Simulation summary

Compound & Space group & Functional & Result \\
\hline
Co$_2$Hf$_3$ & C2/m & r²SCAN & mean Bader basin volume (Hf) 16.5 Å³; mean Bader basin volume (Co) 18.3 Å³ \\
Pd$_9$Sc$_5$Si$_7$ & P$\bar{6}$ & r²SCAN & formation energy -0.94 eV per atom \\
BaGeSi$_3$O$_9$ & P$\bar{6}$c2 & r²SCAN & quadrupole coupling size (Ge) 4.03 MHz; highest NQR line (Ge) 0.671 MHz; field gradient Vzz (Si) 3.02 ×10²¹ V/m²; field gradient's asymmetry (Si) 0.51 \\
Mg14ZrSn & P-6m2 & r²SCAN & states at the Fermi level per eV per atom of its element (Zr 4d) 1.63; states at the Fermi level per eV per atom of its element (Sn 5s) 0.043; states at the Fermi level per eV per atom of its element (Sn 5p) 0.53 \\